Computed values

scalar-relativistic r2SCAN predicts that the isolated neutral S–Ir diatomic system (lowest state identified, atoms colliding head-on, vs. initial relative kinetic energy) (remark: not checked against measurements; lacks spin-orbit coupling, which matters here) has a r_min at 1 eV of 1.597 Å, a r_min at 3 eV of 1.549 Å, a r_min at 10 eV of 1.438 Å, a r_min at 30 eV of 1.272 Å and a r_min at 100 eV of 1.043 Å.

transition-state theory on optB88-vdW//r2SCAN+rVV10 predicts that the reaction O-H* + Ru(tmm)(CO)3 → O-Ru(CO)3(tmm·H)* (Ru(tmm)(CO)3 = tricarbonyl(trimethylenemethane)ruthenium) at a full inhibitor layer of acetylacetone (enol) (bound by Hacac + OH* → C5H7O2* + H2O; 3.6 per nm²), less one molecule per cell, on a-Al2O3 with a surface OH coverage of 7.2 per nm² (1.11 nm² supercell, gas pressure 10 Pa) (remark: not checked against measurements; an unconfirmed saddle; one patch of a glass that a learned potential made; the product can fall back, so it assumes a further step that takes 1 s; the slab has a lower form; with estimated vibrations) has a lg(r_net / s⁻¹) per site, competing pathways excluded, T = 150 °C of -16.2, a lg(r_net / s⁻¹) per site, competing pathways excluded, T = 250 °C of -15.8 and a lg(r_net / s⁻¹) per site, competing pathways excluded, T = 350 °C of -15.5.

PBEsol ΔSCF on r2SCAN geometries gives a germanium substitutional on nitrogen (Ge_{N}) in β-Si3N4 (charge +1, on the N site with 3 Si at 1.73 Å, atom: Si with 3 N at 1.70 to 1.72 Å and 1 Ge at 2.19 Å, 2.2 Å from the defect) (remark: such values missed their lab check; the frozen core may make Si's shifts 10 to 20% too large) a change in silicon 2p binding energy from its perfect-crystal value of -0.21 eV.

transition-state theory on r2SCAN+rVV10 predicts that WCl5 adsorbed on a full inhibitor layer of (dimethylamino)trimethylsilane (bound by SiMe3(NMe2) → SiC5H14N* + ½ H2; 2.0 per nm²), less one molecule per cell, on clean W(110) (1.48 nm² supercell) (remark: not checked against measurements; with estimated vibrations) has an E_a(molecular desorption, 400 °C) in the Arrhenius rate law of 6.57 eV, a log10 of the desorption prefactor of the molecularly adsorbed species in s⁻¹ at 400 °C of 17.6, a log10[k_des,mol (s⁻¹)] at 250 °C of -45.8, a log10[k_des,mol (s⁻¹)] at 400 °C of -31.6 and a log10[k_des,mol (s⁻¹)] at 550 °C of -22.7.

scalar-relativistic r2SCAN gives the isolated neutral He–Br diatomic system (lowest electronic state found, relative to the separated-atom limit) (remark: not checked against measurements) a pair interaction energy at an interatomic distance of 2.2 Å of 0.248 eV, a pair interaction energy at an interatomic distance of 2.4 Å of 0.116 eV, a pair interaction energy at an interatomic distance of 2.6 Å of 0.052 eV and a pair interaction energy at an interatomic distance of 2.8 Å of 0.023 eV.

RPBE//rev-vdW-DF2 gives the reaction Ru(CH2CHCHCH)* → Ru* + CH2CHCHCH* on Ru(10-15) (remark: this method puts whole depositions too far uphill) a reaction energy E_rxn, non-interacting separate adsorbates of 0.69 eV.

PBEsol on r2SCAN+rVV10 geometries gives a zero-bias MIM junction of FE HfO2(001) (Pca2_1) with Hf(0001) on both sides (8-cation-plane film, Hf (hcp) strained to match, abrupt contacts, single-domain state, P vs. cubic fluorite) (remark: not checked against measurements; the electrode is strained by up to 5.6%) a through-thickness electric field in the film (positive along P, negative against it) of 2.3 MV/cm.

HSE06 on r2SCAN geometries gives an O atom (bonded to 2 In and 1 Zn; 3.13 Å from the defect) at an O vacancy holding one H (charge -1; as H on metal; the missing O was bonded to 3 Ga; nearest metals Ga at 1.9 Å, Ga at 2.4 Å, Ga at 2.5 Å, Ga at 2.7 Å and Zn at 3.4 Å) in a-InGaZnO4 obtained at a quenching rate of 3 K ps⁻¹ (remark: such values missed their lab check; a learned potential made the glass; it may ionize in a larger cell; metals trap two of the electrons, and in HSE06 such forms are almost never as stable as charge +1) an oxygen-17 quadrupolar coupling C_Q of 6.80 MHz.